Simulation summary

| crystal | space group | case | method | remark | axial part (A∥ − A_iso)/2 of the niobium-93 hyperfine tensor [MHz] |
|---|---|---|---|---|---|
| monoclinic HfO2 | P2_1/c, monoclinic | F_O–Nb_Hf, charge -1, spin 1/2, on the O site with 3 Hf at a mean 2.08 Å, about C1 symmetry, nucleus: Nb with 6 O at 2.10 to 2.28 Å and 1 F at 2.24 Å, part of the defect and with the most spin | PBEsol on HSE06 geometries | transition-metal guests' couplings missed their lab check; this charge is never the stable one; the orbital term is left out, and may be large | -79.1 |
| monoclinic ZrO2 | P21/c | Mg on Zr's site next to Nb on Zr's site, charge -2, spin 1/2, about C1 symmetry, nucleus: Nb with 7 O at 1.99 to 2.28 Å, part of the defect and with the most spin | DD-PBE0 on HSE06 geometries | transition-metal guests' couplings missed their lab check; the orbital term is left out, and may be large | 102 |